Calculated properties

Crystal  System  Theory  Remark  log10(net TOF / s⁻¹) at 150 °C, without competing reactions  log10(net TOF / s⁻¹) at 250 °C, without competing reactions  log10(net TOF / s⁻¹) at 350 °C, without competing reactions
non-crystalline SiO2 with 4.1 surface OH groups per square nanometer  reaction O-H* + AlMe2(OiPr) → O-AlMe2* + iPrOH (AlMe2(OiPr) = isopropoxodimethylaluminium) at a full inhibitor layer of (dimethylamino)trimethylsilane (bound by SiMe3(NMe2) + H* → SiC3H9* + C2H7N; 2.8 per nm²), 1.45 nm² slab cell, gas phase at 10 Pa  transition-state theory on ωB97M-V//r2SCAN+rVV10  not checked against measurements; one patch of a glass that a learned potential made; the slab has a lower form; with estimated vibrations  -4.1  -4.1  -4.2